crystal & case & method & remark & result \\
\hline
clean (100)-oriented TiN surface & inhibitor layer of CF3C2H4SH (bound by CF3C2H4SH → C3H4SF3* + ½ H2), slab cell with a surface area of 1.78 nm² & optB88-vdW//r²SCAN+rVV10 & r2SCAN+rVV10 missed its lab check on layers' densities and losses; its electronic state is in doubt; the full layer is bonded otherwise than a lone molecule & saturated surface coverage, with filling stopped when sites run out or the energy gain per further molecule is more than 0.7 eV below that of the first 5.6 molecules per nm² \\
(101) surface of α-cristobalite SiO₂ with 4.9 single Si-OH groups per nm² & reaction Mo(PhEt)2 → Mo(PhEt)* + PhEt (Mo(PhEt)2 = bis(ethylbenzene)molybdenum), 1.63 nm² slab cell, gas phase at 10 Pa & transition-state theory on rev-vdW-DF2//r²SCAN+rVV10 & this method missed its lab check on sticking probabilities; a lower path may exist; the products lie above the transition state & log10 of the first-order rate constant for reaction of the adsorbed species, in s⁻¹, at 250 °C -10.6 \\
Ru(0001) with a (2×2) overlayer of 0.25 ML O in hcp hollow sites & reaction Hf(NMe2)4 → C8H23HfN4* + H* (by C-H scission, on the surface's metal atoms; Hf(NMe2)4 = tetrakis(dimethylamido)hafnium) at a full inhibitor layer of (dimethylamino)trimethylsilane (bound by SiMe3(NMe2) → SiC3H9* + C2H6N*; 1.1 per nm²), less one molecule per cell,, slab cell with a surface area of 1.76 nm² & r²SCAN+rVV10 & not checked against measurements & ΔETS (vs. separated reactants) -2.23 eV; activation barrier from the adsorbed state 0.73 eV; inhibitor-induced shift in transition-state energy (inhibited minus uninhibited surface, each at its best site) 0.30 eV; final-state energy with products adsorbed, relative to reactants at infinite separation -3.10 eV \\
amorphous HfO₂ with 6.7 OH/nm² & ZrCl4 adsorbed on a full inhibitor layer of butanethiol (bound by BuSH + OH* → C4H9S* + H2O; 3.3 per nm²), less one molecule per cell,, slab cell with a surface area of 1.19 nm² & r²SCAN+rVV10 & not checked against measurements; one patch of a glass that a learned potential made & molecular adsorption energy, E(surface + molecule) − E(surface) − E(molecule) -1.70 eV \\
amorphous Al₂O₃ with 7.2 OH/nm² & reaction acetone → acetone* (bound by its C and its O, with one of the surface's OH pulled off it and onto the C in the product's settled form), 1.11 nm² slab cell, gas phase at 10 Pa & transition-state theory on ωB97M-V//r²SCAN+rVV10 & r2SCAN+rVV10 missed its lab check on sticking probabilities; a lower path may exist; includes a surface proton's move; one patch of a glass that a learned potential made; the slab has a lower form & Arrhenius Ea of the reaction from the adsorbed state at 250 °C 1.18 eV; log10 of the first-order rate constant for reaction of the adsorbed species, in s⁻¹, at 250 °C 0.6; log10 of the forward rate per site in s⁻¹ at 250 °C, ignoring the reverse reaction -3.0 \\
clean W(110) & (tert-butylimido)tris(dimethylamido)tantalum adsorbed on a full inhibitor layer of aniline (bound by aniline → C6H6N* + ½ H2; 2.7 per nm²), slab cell with a surface area of 1.48 nm² & optB88-vdW//r²SCAN+rVV10 & not checked against measurements & molecular adsorption energy, E(surface + molecule) − E(surface) − E(molecule) -1.18 eV \\
bare Cu(111) & tricarbonyl(trimethylenemethane)ruthenium adsorbed on a full inhibitor layer of butanoic acid (bound by nPrCOOH → C4H7O2* + ½ H2; 6.1 per nm²), less one molecule per cell,, 1.48 nm² cell, gas at 10 Pa & transition-state theory on r²SCAN+rVV10 & not checked against measurements; with estimated vibrations & log10 of the equilibrium fractional coverage by the intact molecule at 250 °C, ignoring reactions -9.7 \\
β-Si3N4(0001) with 6.0 OH and 6.0 NH per nm², carrying the product of O-H* + MoCp2H2 → O-MoH(C5H5)2* + H2 & reaction MoH(C5H5)2* + H2 → MoH2(C5H5)* + CpH, 1.50 nm² cell & r²SCAN+rVV10 & not checked against measurements; the gaseous product is hardly bound there; the slab has a lower form & final-state energy with products adsorbed, relative to reactants at infinite separation 2.05 eV \\